Calculated properties

Formula & Symmetry & System & Functional & Remark & Average electron speed at the Fermi level [10⁵ m/s] \\
\hline
Heusler HfAu$_2$In & - & - & GGA-PBEsol & doubtful & 8.109 \\
antimony monoiodide & P6$_3$/mmc, No. 194 & - & LDA & doubtful & 7.549 \\
TiCd & P4/nmm, No. 129 & - & r²SCAN & doubtful & 3.889 \\
CrB-type calcium monosilicide & - & at a pressure of 6 GPa & GGA-PBE & doubtful & 3.447 \\
VAl3 & I4/mmm & on the lattice of AgAl3 & GGA-PBEsol & - & 2.008 \\
Ti$_2$AlCu & P4mm, No. 99 & - & GGA-PBE & - & 2.390 \\
gamma-CuTi-type TiAg & - & - & vdW-DF-C09 & doubtful & 3.830 \\
hcp rhenium & P6$_3$/mmc, No. 194 & (10$\bar{1}$0) plane strained biaxially by -1.5% & GGA-PBE & doubtful & 4.815 \\